Task: estimate the HSE06 ΔSCF result for an O atom (bonded to 2 Si at 1.59 to 1.64 Å with an angle of 155°; 2.7 Å from the defect's centre; 0.3 Å into the amorphous SiO2 from the interface) at an O vacancy with added N (charge -1; 0.1 Å into the Si0.5Ge0.5 from the interface) in a stack of SiO2 on Si0.5Ge0.5(001) strained to Si (remark: atoms' shifts narrowly missed their lab check; one small model of the interface; the alloy is an ordered stand-in; includes a wider rearrangement of the stack; atoms move off their sites).
Answer: O 1s binding energy shift relative to the average inside the defect-free amorphous SiO$_{2}$ -1.65 eV

Task: estimate the rev-vdW-DF2 result for Cp adsorbed on Al/Rh-terminated RhAl(110).
Answer: nearest-neighbour C_ads–Rh_surf distance 2.25 Å and longest C–C bond in the adsorbed species 1.47 Å

Task: estimate the LDA on r2SCAN geometries result for the twin lamella with a thickness of 3d (d = interplanar spacing) on (111) in gallium monophosphide (F$\bar{4}$3m) (both faces together).
Answer: −eΔφ across the fault, going toward the cation face (φ = electrostatic potential) -0.020 eV

Task: estimate the HSE06 ΔSCF on r2SCAN geometries result for an O atom (neighbours Ga at 1.80 Å (which has 3 O), Ga at 1.96 Å (4 O), Zn at 2.13 Å (5 O); 2.98 Å from the defect) at an O vacancy holding one H (charge -1; as H on metal; the missing O was bonded to 2 In, 1 Ga and 1 Zn; nearest metals Zn at 1.9 Å, Ga at 2.0 Å, In at 2.6 Å, In at 2.8 Å and Ga at 3.2 Å) in amorphous InGaZnO$_{4}$ with a low mass density of 5.53 g cm⁻³ (remark: not checked against measurements; a learned potential made the glass; metals trap two of the electrons, and in HSE06 such forms are almost never as stable as charge +1; without the cell's charged background, about 0.2 eV higher per unit of positive charge).
Answer: E$_{B}$(O 1s) − ⟨E$_{B}$(O 1s, defect-free film)⟩ -0.36 eV